Sn2Ag5 (#123) by MACE-MPA-0 (machine-learned potential) -> elastic constant C44 26.63 GPa, ν (Hill average) 0.430, longitudinal sound velocity vl (polycrystalline) 2.828 km/s, transverse elastic wave velocity in the polycrystal 0.988 km/s, Debye temperature derived from elastic moduli 120.8 K
Al4Zn3Y (#123) by PET-MAD-S 1.6 (machine-learned potential) -> elastic constant C44 52.98 GPa, ν (Hill average) 0.260, longitudinal sound velocity vl (polycrystalline) 5.808 km/s, transverse elastic wave velocity in the polycrystal 3.309 km/s, Debye temperature derived from elastic moduli 419.1 K
AlGa5P3N3 (#156) by PET-MAD-S 1.6 (machine-learned potential) -> elastic constant C44 59.58 GPa, ν (Hill average) 0.260, Vickers hardness (empirical model) 10.06 GPa, longitudinal sound velocity vl (polycrystalline) 6.718 km/s, transverse elastic wave velocity in the polycrystal 3.829 km/s, Debye temperature derived from elastic moduli 507.6 K
CdHgZn2S4 (R3m) by MACE-MPA-0 (machine-learned potential) -> elastic constant C44 18.56 GPa, ν (Hill average) 0.332, longitudinal sound velocity vl (polycrystalline) 4.102 km/s, transverse elastic wave velocity in the polycrystal 2.057 km/s, Debye temperature derived from elastic moduli 240.4 K
YCaSeS (#160) by MACE-MPA-0 (machine-learned potential) -> elastic constant C44 56.72 GPa, ν (Hill average) 0.233, longitudinal sound velocity vl (polycrystalline) 5.388 km/s, transverse elastic wave velocity in the polycrystal 3.180 km/s, Debye temperature derived from elastic moduli 366.2 K
Ga5InP5Sb (#156) by GFN1-xTB (tight binding) -> elastic constant C44 26.03 GPa, ν (Hill average) 0.299, Vickers hardness (empirical model) 4.842 GPa, longitudinal sound velocity vl (polycrystalline) 5.091 km/s, transverse elastic wave velocity in the polycrystal 2.728 km/s, Debye temperature derived from elastic moduli 315.5 K
NiAlAs (F-43m) by HSE -> elastic constant C44 62.40 GPa, ν (Hill average) 0.341, longitudinal sound velocity vl (polycrystalline) 5.660 km/s, transverse elastic wave velocity in the polycrystal 2.781 km/s, Debye temperature derived from elastic moduli 380.1 K
AuNa3O (#221) by GGA-PBEsol -> elastic constant C44 19.36 GPa, ν (Hill average) 0.240, longitudinal sound velocity vl (polycrystalline) 3.588 km/s, transverse elastic wave velocity in the polycrystal 2.098 km/s, Debye temperature derived from elastic moduli 260.4 K
Co5MnP (#123) by PET-OMat-S (machine-learned potential) -> elastic constant C44 153.4 GPa, ν (Hill average) 0.240, longitudinal sound velocity vl (polycrystalline) 6.771 km/s, transverse elastic wave velocity in the polycrystal 3.958 km/s, Debye temperature derived from elastic moduli 591.8 K
AuLiTe2 (#156) by GGA-PBEsol -> elastic constant C44 1.17 GPa, polarization-averaged intraband plasma energy 4.355 eV, Drude plasma frequency for light polarized in the basal plane 5.279 eV, ħω_p,c 1.069 eV, directionally averaged resistivity–mean free path product 16.98 10⁻¹⁶ Ω m², (ρλ)_ab 11.55 10⁻¹⁶ Ω m²
Sn2Ru2LaCa (#99) by MACE-MPA-0 (machine-learned potential) -> elastic constant C44 20.96 GPa, ν (Hill average) 0.289, longitudinal sound velocity vl (polycrystalline) 3.778 km/s, transverse elastic wave velocity in the polycrystal 2.059 km/s, Debye temperature derived from elastic moduli 233.9 K
Al2CuPt3Y2 (#156) by PET-OMat-S (machine-learned potential) -> elastic constant C44 45.19 GPa, ν (Hill average) 0.317, longitudinal sound velocity vl (polycrystalline) 4.225 km/s, transverse elastic wave velocity in the polycrystal 2.186 km/s, Debye temperature derived from elastic moduli 274.6 K
AgAuTi4 (#123) by MACE-MPA-0 (machine-learned potential) -> elastic constant C44 76.77 GPa, ν (Hill average) 0.339, longitudinal sound velocity vl (polycrystalline) 4.861 km/s, transverse elastic wave velocity in the polycrystal 2.398 km/s, Debye temperature derived from elastic moduli 310.6 K
ordered CsZnAs0.5Sb0.5 (#187) by GGA-PBEsol -> elastic constant C44 12.74 GPa, ν (Hill average) 0.246, longitudinal sound velocity vl (polycrystalline) 3.243 km/s, transverse elastic wave velocity in the polycrystal 1.883 km/s, Debye temperature derived from elastic moduli 194.2 K
BiBaRb (#194) by GGA-PBEsol -> elastic constant C44 15.65 GPa, ν (Hill average) 0.233, longitudinal sound velocity vl (polycrystalline) 2.614 km/s, transverse elastic wave velocity in the polycrystal 1.543 km/s, Debye temperature derived from elastic moduli 148.1 K
Nb4Ti (#166) by MACE-MPA-0 (machine-learned potential) -> elastic constant C44 26.37 GPa, ν (Hill average) 0.460, longitudinal sound velocity vl (polycrystalline) 4.525 km/s, transverse elastic wave velocity in the polycrystal 1.229 km/s, Debye temperature derived from elastic moduli 159.0 K